Formula & Space group & System & Functional & Remark & Result \\
\hline
PtCo$_2$Ir & P4/nmm, #129 & - & PBEsol+DMFT & - & maximum dynamically screened moment of a d shell in the paramagnetic state 0.836 μ_B; maximum instantaneous local moment of a d shell 1.665 μ_B \\
In3Al3P5Sb & Pm & Ru substituting for In (next to 4 P), 1 in 6 & GGA-PBEsol & doubtful & substitution energy 1.59 eV \\
B3 aluminum antimonide & - & Fe$_{\mathrm{Al}}$, site fraction 1/27 & HSE & doubtful & substitution energy 1.58 eV \\
InAu$_2$Y & - & (11$\bar{2}$0)-oriented film, ~9 Å thick, indexed on the ordered crystal's axes, outermost Au replaced by Cu & GGA-PBEsol & doubtful & density of states within about 0.2 eV of the Fermi energy 0.597 states/eV per atom \\
Sn$_4$Cu$_2$Ni & C2/m, #12 & (001) surface plane, film 10.3 angstroms in thickness & HSE & doubtful: it includes the strain energy of another functional's geometry & specific surface energy 0.70 J/m² \\
Bi$_3$SbAs$_4$Se$_4$ & Cm, #8 & - & HSE06+D3(BJ) & doubtful: it includes the strain energy of another functional's geometry & alloy formation enthalpy from the C2/m parent compounds BiAsSe and SbAsSe 2.144 meV/atom \\
NiPt$_2$Cs$_2$Se$_4$ & Fmmm, #69 & - & GGA-PBEsol & without LO-TO splitting & top zone-centre optical mode 298 cm⁻¹ \\
Zn$_3$STe$_2$ & P6$_3$mc, #186 & neutral S$_{\mathrm{Te}}$ (site 1 of 2), 36-atom supercell, referenced to the pure elements & PET-OMat-S (machine-learned potential) & - & energy of formation -0.62 eV \\
SnCrO$_2$ & P6$_3$/mmc, #194 & Sb$_{\mathrm{Sn}}$, site fraction 1/8 & r²SCAN & - & a-axis lattice constant 3.064 Å; cell length c 13.09 Å; average of the 2 shortest interatomic distances from the doping site 2.268 Å; relative variation of the volume per atom 0.399 % \\
Cs$_2$Te$_3$ & Cmc2$_1$, #36 & (110) surface plane, film 6.9 angstroms in thickness & PET-OMat-S (machine-learned potential) & - & specific surface energy 0.10 J/m² \\
TlK$_2$PO$_4$ & Imm2, #44 & (100) surface plane, film 11.3 angstroms in thickness & HSE & - & IP 5.54 eV \\
double perovskite NiMoBa$_2$O$_6$ & - & neutral Li$_{\mathrm{i}}$, 40-atom simulation cell & optPBE-vdW & not the ground state & net spin magnetization integrated over the cell 7.001 μ_B; maximum site-projected spin moment 1.441 μ_B \\
Sc4FeTe & C2/c & (001) surface, 5.1 Å film & MACE-MPA-0 (machine-learned potential) & - & specific surface energy 1.01 J/m² \\
MoCu$_2$Te$_4$ & P$\bar{4}$2m, #111 & - & r2SCAN+rVV10 & - & cell volume per atom 28.2 Å^3/atom \\
SrZrPdTe3 & P21/m & (010) surface, 8.2 Å film & r²SCAN & - & IP 4.54 eV \\
NbZr$_2$Hf$_2$N$_5$ & C2, #5 & Na$_{\mathrm{Zr}}$ (site 1 of 2), site fraction 1/6 & r²SCAN & - & a-axis lattice constant 5.536 Å; lattice constant b 16.04 Å; cell length c 3.195 Å; average of the 6 shortest interatomic distances from the doping site 2.335 Å; relative variation of the volume per atom -0.139 % \\
Mo$_2$NbTa & P4/mmm, #123 & (110) surface plane, film 6.8 angstroms in thickness & DFT-LDA & doubtful: it includes the strain energy of another functional's geometry & specific surface energy 3.17 J/m² \\
Co$_2$BaSi$_2$ & I4/mmm, #139 & (101) surface plane, film 11.1 angstroms in thickness & DFT-LDA & - & work function φ 4.27 eV \\
BaAg2In2 & P4/nmm & (100) surface, 4.8 Å film & r²SCAN & doubtful: the cells may differ in a second way, such as a distortion that only some of them made, so their differences needn't come from the stated change & extent of the slab's atomic coordinates along the surface normal 2.739 Å \\
Ni$_4$Rh & I4/mmm, #139 & (110) surface plane, film 7.2 angstroms in thickness & HSE12s & doubtful: the run may have ended in a false, metastable or unconverged electronic or spin state & magnetic moment 1.10 μ_B/atom \\
Sn$_2$ZrHf$_2$S$_{10}$ & Cm, #8 & - & r2SCAN+D3(BJ) & - & cell volume per atom 22.9 Å^3/atom \\
ZnRh$_5$W$_4$ & P4/mmm, #123 & (101) surface plane, film 8.2 angstroms in thickness & HSE & - & calculated band gap 0.00 eV \\
Ir5InGa4 & P4/mmm & (110) surface, 6.3 Å film & HSE & - & density of states within about 0.2 eV of the Fermi energy 0.417 states/eV per atom \\
rock-salt hafnium nitride & - & Au$_{\mathrm{Hf}}$, site fraction 1/27 & GGA-PBEsol & - & substitution energy 6.37 eV \\
In$_4$Pd$_5$Zr & P4/mmm, #123 & (110) surface plane, film 7.1 angstroms in thickness & HSE & - & density of states within about 0.2 eV of the Fermi energy 0.481 states/eV per atom \\
RuTa$_5$ & C2/m, #12 & - & r²SCAN & - & density of states within about 0.2 eV of the Fermi energy 0.671 states/eV per atom \\
Bi$_5$Y$_6$Te & C2/m, #12 & (010) surface plane, film 19.8 angstroms in thickness & r2SCAN+D3(BJ) & - & specific surface energy 1.25 J/m² \\
Al$_6$GaP$_3$As$_4$ & C2/m, #12 & Be$_{\mathrm{Al}}$ (next to 5 As and 1 P), site fraction 1/18 & PET-OMAD-S (machine-learned potential) & - & substitution energy 1.00 eV \\
HgZnS2 & R3m & neutral Hg-on-Zn antisite, 28-atom cell, from the pure elements & TM & doubtful: it includes the strain energy of another functional's geometry & energy of formation 1.09 eV \\
H$_8$CdC$_4$N$_6$S$_4$ & P$\bar{1}$, #2 & neutral v$_{\mathrm{C}}$ (2-fold site), 46-atom supercell, referenced to the pure elements & SCAN+rVV10 & doubtful: it includes the strain energy of another functional's geometry & energy of formation 1.68 eV \\
Al$_7$Zn$_4$Y$_3$ & C2/m, #12 & Mg$_{\mathrm{Zn}}$ (9-fold site), site fraction 1/12 & GGA-PBEsol & - & substitution energy 0.88 eV \\
Pb3Sn2Se2Te3 & R3m & - & PET-OMat-S (machine-learned potential) & - & elastic stiffness constant C$_{44}$ 14.08 GPa; ν$_H$ 0.321 \\